DFT results

Formula, Space group, Case, Functional, Remark, Result
TaMn2In, "P4/mmm, No. 123", AFM stacking of FM (110) layers, PBEsol+SOC, -, "near-Fermi-level density of states (DOS, window half-width ≈ 0.4 eV) 0.941 states/eV per atom; maximum atom-resolved spin moment 1.216 Bohr magnetons; maximum magnitude of the site-projected orbital moment 0.000 Bohr magnetons; E − EFM (FM-initialized reference) 29.67 meV per Mn atom"
VNiGe, "Pnma, No. 62", -, DFT (PBEsol), -, "near-Fermi-level density of states (DOS, window half-width ≈ 0.4 eV) 0.900 states/eV per atom"
SnSi6C2Ge5, "R3m, No. 160", pressure: 6 GPa, DFT (r2SCAN), -, "near-Fermi-level density of states (DOS, window half-width ≈ 0.4 eV) 0.064 states/eV per atom"
SiCoGe, Pnma, -, DFT (PBEsol), -, "near-Fermi-level density of states (DOS, window half-width ≈ 0.4 eV) 0.585 states/eV per atom"
La4CuO7, "C2/m, No. 12", pressure: 20 GPa, DFT (PBEsol), -, "near-Fermi-level density of states (DOS, window half-width ≈ 0.4 eV) 0.056 states/eV per atom"
BaCu4Se3, Cmcm, +1.5% biaxial strain in the (100) plane, BEEF-vdW, -, "near-Fermi-level density of states (DOS, window half-width ≈ 0.4 eV) 0.071 states/eV per atom"
Nb8Sn3AuC4, "Imm2, No. 44", pressure: 1.5 GPa, SG4, -, "near-Fermi-level density of states (DOS, window half-width ≈ 0.4 eV) 0.503 states/eV per atom"
C4H2N2Se4, "P21/c, No. 14", pressure: 4.5 GPa, r2SCAN+rVV10, -, "near-Fermi-level density of states (DOS, window half-width ≈ 0.4 eV) 0.249 states/eV per atom"
Mg2PdO3, "Immm, No. 71", -, DFT (r2SCAN), "doubtful: a missing or small moment may come from starting with too little spin, or none", "near-Fermi-level density of states (DOS, window half-width ≈ 0.4 eV) 0.477 states/eV per atom"
Y3Cu4Ge4, Immm, -1.5% uniaxial strain along [001], hybrid DFT (HSE06), "doubtful: the average over energy may be far from the value at the Fermi level itself, and can even change the other way", "near-Fermi-level density of states (DOS, window half-width ≈ 0.4 eV) 0.182 states/eV per atom"
Nb2RuCu3, "P63/mmc, No. 194", keeping the Nb2RuAl3 lattice, DFT (LDA), -, "near-Fermi-level density of states (DOS, window half-width ≈ 0.4 eV) 1.242 states/eV per atom"
TiAlPt10P2, "I4/mmm, No. 139", -, DFT (PBEsol), -, "near-Fermi-level density of states (DOS, window half-width ≈ 0.4 eV) 0.435 states/eV per atom"
Zr3HfSb2As2, "P-6m2, No. 187", -, DFT (r2SCAN), -, "near-Fermi-level density of states (DOS, window half-width ≈ 0.4 eV) 0.300 states/eV per atom"
Ta2Ir5RuGe4, "I4/mmm, No. 139", +0.8% (001) biaxial strain, hybrid DFT (HSE06), -, "near-Fermi-level density of states (DOS, window half-width ≈ 0.4 eV) 0.296 states/eV per atom; strain energy 2.903 meV/atom; half-trace of the in-plane stress tensor (compression negative) 3.797 GPa"
InAlWS6, P-31c, -, DFT (PBEsol), -, "near-Fermi-level density of states (DOS, window half-width ≈ 0.4 eV) 0.317 states/eV per atom"
Sr3Li2Zn2As4, P-3m1, -, DFT (LDA), -, "near-Fermi-level density of states (DOS, window half-width ≈ 0.4 eV) 0.048 states/eV per atom"
AuPbAs, "P213, No. 198", -, DFT (PBEsol), -, "near-Fermi-level density of states (DOS, window half-width ≈ 0.4 eV) 0.467 states/eV per atom; G_VRH 13.61 GPa; Hill Young's modulus EH 38.57 GPa; single-crystal elastic constant C11 110.2 GPa; single-crystal elastic constant C12 60.51 GPa; single-crystal elastic constant C44 8.89 GPa"
Pt4S3Se3Te2, "Cm, No. 8", -, MS1, -, "near-Fermi-level density of states (DOS, window half-width ≈ 0.4 eV) 0.281 states/eV per atom"
Cr13CoIr2, "P4/mmm, No. 123", keeping the Fe13CoIr2 lattice, DFT (PBEsol), doubtful, "near-Fermi-level density of states (DOS, window half-width ≈ 0.4 eV) 0.972 states/eV per atom; spin polarization near EF 19.86 %; G_VRH 129.7 GPa; Hill Young's modulus EH 332.4 GPa; single-crystal elastic constant C11 396.2 GPa; single-crystal elastic constant C12 191.4 GPa"
TaTiC, "R3m, No. 160", -, SCAN+rVV10, -, "near-Fermi-level density of states (DOS, window half-width ≈ 0.4 eV) 0.619 states/eV per atom"
dicobalt boride, "I4/mcm, No. 140", -, DFT (r2SCAN), -, "near-Fermi-level density of states (DOS, window half-width ≈ 0.4 eV) 0.645 states/eV per atom; spin polarization near EF -61.00 %; G_VRH 133.7 GPa; Hill Young's modulus EH 345.9 GPa; single-crystal elastic constant C11 481.7 GPa; single-crystal elastic constant C12 193.1 GPa"
Ta2TiSi2C5, P3m1, P3m1 order with 40% unlike pairs, OFR2, -, "near-Fermi-level density of states (DOS, window half-width ≈ 0.4 eV) 0.249 states/eV per atom"
Mn6Zn7, R-3m, -, TASK, not the ground state, "near-Fermi-level density of states (DOS, window half-width ≈ 0.4 eV) 0.436 states/eV per atom; spin polarization near EF -52.37 %; maximum atom-resolved spin moment 4.244 Bohr magnetons"
Ga2AlNAs2, "P3m1, No. 156", -, DFT (PBEsol), -, "near-Fermi-level density of states (DOS, window half-width ≈ 0.4 eV) 0.104 states/eV per atom"
Cu2PtNiAl4, Imma, -, hybrid DFT (HSE06), -, "near-Fermi-level density of states (DOS, window half-width ≈ 0.4 eV) 0.191 states/eV per atom"
CaLa3Pt2Si2, "P-1, No. 2", -, rev-vdW-DF2, -, "near-Fermi-level density of states (DOS, window half-width ≈ 0.4 eV) 0.747 states/eV per atom"
Ge7Si2C3, "Cm, No. 8", -, OFR2, -, "near-Fermi-level density of states (DOS, window half-width ≈ 0.4 eV) 0.060 states/eV per atom"
La2BiTe, "Cmme, No. 67", -, DFT (r2SCAN), -, "near-Fermi-level density of states (DOS, window half-width ≈ 0.4 eV) 0.520 states/eV per atom; ΔE relative to the I41/amd configuration 1.993 meV/atom"
Zr4In2AlGa, "Cmmm, No. 65", "biaxially strained by +2% in the (001) plane, cell otherwise fixed", optB88-vdW, -, "near-Fermi-level density of states (DOS, window half-width ≈ 0.4 eV) 0.714 states/eV per atom"
ordered PtS1.25Te0.75, "Pm, No. 6", shear strain of +4.5% between the [100] and [010] directions, rev-vdW-DF2, -, "near-Fermi-level density of states (DOS, window half-width ≈ 0.4 eV) 0.314 states/eV per atom; strain energy 7.562 meV/atom; tangential stress 2.596 GPa"
C20H20F6O4PS12, "P-1, No. 2", pressure: 0.5 GPa, HSE06+D3(BJ), -, "near-Fermi-level density of states (DOS, window half-width ≈ 0.4 eV) 0.059 states/eV per atom"
AuSbAs, "P213, No. 198", keeping the AuBiAs lattice, WC, -, "near-Fermi-level density of states (DOS, window half-width ≈ 0.4 eV) 0.428 states/eV per atom"